First-principles data

Within transition-state theory on optB88-vdW//r2SCAN+rVV10, the reaction Si(OH)(OtBu)3 → C12H27O4Si* + H* (by O-H scission; Si(OH)(OtBu)3 = tris(tert-butoxy)(hydroxy)silane) at a full inhibitor layer of butanethiol (bound by BuSH → C4H9S* + ½ H2; 6.1 per nm²), less one molecule per cell, on clean Cu(111) (1.48 nm² cell, gas at 10 Pa) (remark: not checked against measurements; a surface atom is drawn up, over an unknown barrier; from a constrained structure, not a true saddle; the inhibitors move aside, over an unknown barrier; with estimated vibrations) is found to have an activation energy of the reaction from the adsorbed state, from the local Arrhenius slope at 250 °C of 2.66 eV, a lg(k/s⁻¹) for the reaction starting from the adsorbed state, 250 °C of -11.6 and a log10 of the reactive sticking coefficient at 250 °C of -23.7.
H2 adsorbed on methylated amorphous SiO2 (a model of SiOCH), with 2.8 Si-CH3 and 1.4 OH per nm², carrying the product of O-H* + CoCp(CO)2 → O-Co(CO)2* + CpH (1.45 nm² cell) was studied in ωB97M-V//r2SCAN+rVV10 (remark: not checked against measurements; a structure isn't fully relaxed; one patch of a glass that a learned potential made; the slab may have a lower form), where its energy change on adsorption of the intact molecule (negative if bound) equals -0.30 eV.
Within transition-state theory on r2SCAN+rVV10, the reaction Mo(NMe2)3* + H2 → MoH(NMe2)2* + HNMe2 on disordered RuO2 layer on Ru(0001), with 3.8 OH per nm² (a model of ruthenium's native oxide), carrying the product of O-H* + Mo(NMe2)4 → O-Mo(NMe2)3* + HNMe2 (1.57 nm² cell, gas at 10 Pa) (remark: not checked against measurements; one patch of a glass that a learned potential made; the precursor's own reaction is doubtful) is found to have an activation energy of the reaction from the adsorbed state, from the local Arrhenius slope at 250 °C of 1.77 eV, a log10 of the prefactor of the reaction from the adsorbed state in s⁻¹ at 250 °C of 10.3, a lg(k/s⁻¹) for the reaction starting from the adsorbed state, 250 °C of -6.8, a log10(k_−1/s⁻¹) for the reverse step at 250 °C of 0.4, an Arrhenius activation energy for desorption of the gaseous product at 250 °C of 0.73 eV and a log₁₀ of the Arrhenius prefactor for desorption of the gaseous reaction product, in s⁻¹, at 250 °C of 17.8.
Within transition-state theory on rev-vdW-DF2//r2SCAN+rVV10, HfCl4 adsorbed on a full inhibitor layer of aniline (bound by aniline + NH2* → C6H6N* + NH3; 3.8 per nm²) on aminated m-HfO2(001) (3.8 μ-NH2 and 3.8 μ-OH per nm²) (1.06 nm² cell, gas at 10 Pa) (remark: not checked against measurements; the slab has a lower form; with estimated vibrations) is found to have a log10 of the fractional coverage of physisorbed or chemisorbed intact molecules in equilibrium with the gas at 250 °C, not counting reactions of -9.2.
The reaction [C2H6N]* + WF6 → F* + [C2H6N]WF5 at a full inhibitor layer of bis(dimethylamino)dimethylsilane (bound by SiMe2(NMe2)2 → SiC4H12N* + C2H6N*; 1.3 per nm²) on clean W(110) (1.48 nm² cell) was studied in r2SCAN+rVV10 (remark: an unconfirmed saddle; other bonds change too), where its shorter reacting W-N distance at the transition state equals 2.21 Å, its reacting W-N distance at the transition state (longer of two) equals 3.07 Å, its shorter reacting W-F distance at the transition state equals 2.01 Å and its reacting W-F distance at the transition state (longer of two) equals 3.66 Å.
Within r2SCAN+rVV10, the reaction C6H18NSi2* → CH2* + C5H16NSi2* at a full inhibitor layer of hexamethyldisilazane (bound by SiMe3(NHSiMe3) → Si2C6H18N* + ½ H2; 1.9 per nm²) on clean Ru(0001) (1.57 nm² cell) is found to have a Si–C separation at the saddle point for the bond that breaks of 2.05 Å, a lower bound on the magnitude of the imaginary vibrational frequency at the transition state of 133 cm⁻¹ and a ZPVE contribution to the activation energy of -0.04 eV.
The reaction Ru(C6H6)(chd·H)* + H2 → RuH(C6H6)* + chd·H2 on Si(100)-(2×1), with one H on each dimer atom, carrying the product of Si-H* + Ru(C6H6)(chd) → Si-Ru(C6H6)(chd·H)* (1.18 nm² cell) was studied in rev-vdW-DF2//r2SCAN+rVV10 (remark: not checked against measurements; the gaseous product is hardly bound there), where its reaction energy to the adsorbed products, relative to the separated reactants equals 0.39 eV.
Bis(acetylacetonato)dicarbonylruthenium adsorbed on amorphous Al2O3 film surface with an areal OH density of 7.2/nm² (2.22 nm² cell, gas at 10 Pa) was studied in transition-state theory on HSE06-D3(BJ)//r2SCAN+rVV10 (remark: not checked against measurements; one patch of a glass that a learned potential made; the slab has a lower form), where its log10 of the fractional coverage of physisorbed or chemisorbed intact molecules in equilibrium with the gas at 250 °C, not counting reactions equals -2.7.
The reaction N-H* + Ru(EtCp)2 → N-Ru(EtCp)* + EtCpH (Ru(EtCp)2 = bis(ethylcyclopentadienyl)ruthenium) at a full inhibitor layer of octylphosphonic acid (bound by OctPO3H2 + NH2* → PC8H18O3* + NH3; 4.3 per nm²), less one molecule per cell, on a-Si3N4 with an areal density of 4.3 per nm² for NH2 and 4.3 per nm² for NH (1.16 nm² cell, gas at 10 Pa) was studied in transition-state theory on optB88-vdW//r2SCAN+rVV10 (remark: not checked against measurements; from a constrained structure, not a true saddle; its edge-sharing tetrahedra may be unusually reactive; one patch of a glass that a learned potential made; the reference layer relaxed to a lower form; the slab has a lower form; with estimated vibrations), where its lg(k/s⁻¹) for the reaction starting from the adsorbed state, 250 °C equals -52.1.
The reaction MoCl5 → MoCl4* + Cl* at a full inhibitor layer of benzoic acid (bound by PhCOOH → C7H5O2* + ½ H2; 5.6 per nm²), less one molecule per cell, on TiN (100), bare (1.78 nm² cell) was studied in r2SCAN+rVV10, where its d_TS(Mo–Cl), reacting atoms equals 3.00 Å and its d_TS(Cl–Ti), reacting atoms equals 2.41 Å.
Within optB88-vdW//r2SCAN+rVV10, the reaction MoO2Cl2 → MoO2Cl* + Cl* at a full inhibitor layer of (dimethylamino)trimethylsilane (bound by SiMe3(NMe2) → SiC5H14N* + ½ H2; 2.0 per nm²), less one molecule per cell, on clean Rh(111) (0.99 nm² cell) (remark: not checked against measurements; its electronic state is in doubt; r2SCAN+rVV10's magnetism here may be an artefact) is found to have a reaction energy to the adsorbed products, relative to the separated reactants of -2.61 eV.
Within transition-state theory on HSE06-D3(BJ)//r2SCAN+rVV10, the reaction [C2H5O]* + MoCl5 → Cl* + [C2H5O]MoCl4 at a full inhibitor layer of ethanol (bound by EtOH + OH* → C2H5O* + H2O; 4.5 per nm²), less one molecule per cell, on hydroxylated monoclinic ZrO2(-111) with 4.5 bridging OH nm⁻² (1.33 nm² cell, gas at 10 Pa) (remark: not checked against measurements; in the adsorbed product the ligand only bridges to the surface; with estimated vibrations) is found to have an Arrhenius activation energy for desorption of the gaseous product at 400 °C of 1.44 eV and a log10 of the first-order rate constant for desorption of the gaseous product in s⁻¹ at 400 °C of 8.5.
The reaction HfCp2Me2 → HfC6H8* + C5H5* + CH3* (in which further bonds part too; HfCp2Me2 = bis(cyclopentadienyl)dimethylhafnium) on clean Mo(110) (1.12 nm² cell, gas at 10 Pa) was studied in transition-state theory on r2SCAN+rVV10 (remark: this method missed its lab check on sticking probabilities; a higher saddle may lie on the way; other bonds change too; the saddle covers only part of the step; with estimated vibrations), where its log10(k_−1/s⁻¹) for the reverse step at 250 °C equals -3.5 and its log10 of the reactive sticking coefficient at 250 °C equals 0.0.
The reaction Mo(C6H6)(C6H6·H)* + H2 → MoH(C6H6)(C6H6·H)* + H* (with that H on an atom that held the fragment) on amorphous Ta2O5 with an OH density of 4.7 nm⁻² and an adsorbed O-Mo(C6H6)(C6H6·H)* left by O-H* + Mo(C6H6)2 (1.27 nm² cell, gas at 10 Pa) was studied in transition-state theory on r2SCAN+rVV10 (remark: not checked against measurements; a lower path may exist; one patch of a glass that a learned potential made; the slab has a lower form; with estimated vibrations), where its log10 of the prefactor of the reaction from the adsorbed state in s⁻¹ at 250 °C equals 11.5 and its lg(k/s⁻¹) for the reaction starting from the adsorbed state, 250 °C equals -1.0.